Task: estimate the r2SCAN result for NaLi2ZnF6 in No. 15.
Answer: zinc 3d occupation number per atom 9.6, mean energy of the filled zinc 3d states measured from the valence band edge -4.72 eV, fluorine 2p occupation number per atom 5.7 and mean energy of the filled fluorine 2p states measured from the valence band edge -1.79 eV

Q: What does r2SCAN+rVV10 give for Fr4AuI3 in Cmmm?
A: The formation enthalpy is -1.30 eV atom⁻¹.

Q: What does r2SCAN+rVV10 give for AcAs in No. 225?
A: The valence-band separation E_v1 − E_v2 is 0.00 eV.

Task: estimate the r2SCAN result for TaW2Mo in No. 44.
Answer: C_abs/V of a small sphere in water (400–700 nm) 11 μm²/μm³ and C_abs/V of a small sphere in water (700–1350 nm) 4.1 μm²/μm³

Task: estimate the r2SCAN+rVV10 result for CsGd2CuTeS3 in No. 63.
Answer: mean Bader basin volume V_Bader of Cs 34.2 Å3, mean Bader basin volume V_Bader of Gd 17.2 Å3, mean Bader basin volume V_Bader of Cu 14.0 Å3, mean Bader basin volume V_Bader of Te 45.6 Å3 and mean Bader basin volume V_Bader of S 28.3 Å3

Q: What does HSE06 give for Li2Ca3BiO6 in C2/m?
A: The calculated band gap is 0.43 eV.

Task: estimate the HSE06 result for C10H20I8S4 in P-1.
Answer: calculated band gap 2.78 eV

Q: What does r2SCAN shifted to the HSE06 gap give for PbAs2O6 in No. 162?
A: The refractive index for 589 nm light polarised normal to the c axis is 2.03 and the c-axis refractive index at 589 nm is 2.06.
In the lab, it shows a refractive index of 2.2 (mean index, visible light) and a refractive index of 2.2 (at 589 nm).